Formula, Symmetry, System, Method, Remark, top zone-centre optical mode [cm⁻¹]
tetragonal TaPt, "P4/nmm, no. 129", "(100)-plane biaxial strain: +3%, cell clamped out of plane", EAM (force field), without LO-TO splitting, 129
monoclinic Y2H2SeS3, "Pm, no. 6", under uniaxial strain of +0.75% in the [010] direction, PET-OMat-S+D3(BJ) (machine-learned potential), without LO-TO splitting, 2577
trigonal Fe7Al2, "P-3m1, no. 164", biaxially strained by +1.2% in the (0001) plane, MACE-MPA-0 (machine-learned potential), without LO-TO splitting, 329
orthorhombic ordered Sn0.125Ge0.625Si0.25, "Pmm2, no. 25", -, DFT-PBEsol, without LO-TO splitting, 388